Simulation summary

gaseous Mo(NH3), name: amminemolybdenum by r2SCAN-D4//ωB97X-D3(BJ) (remark: a ground state's spin is unsure) => relative electronic energy of the quintet state (septet = 0) 0.67 eV
gaseous MoCp⁻, septet, anion of: (cyclopentadienyl)molybdenum by ωB97M-V//ωB97X-D3(BJ) (remark: the quintet is spin-contaminated, so the true gap may differ much) => relative electronic energy of the quintet state (septet = 0) 0.43 eV